Calculated properties

crystal & system & method & remark & change in Griffith work of interfacial separation per solute atom (Rice-Wang, negative if embrittling), solute kept at the site where cleavage finds it [eV] & Δ(2γ_int), solute left at its as-cleaved site [J/m²] \\
\hline
P segregated at the Σ5 (210)[001] symmetric tilt grain boundary in fcc Ir & A = 0.83 nm² per solute & r2SCAN meta-GGA & only its sign was checked against measurements; the fracture surfaces are metastable & -1.51 & -0.29 \\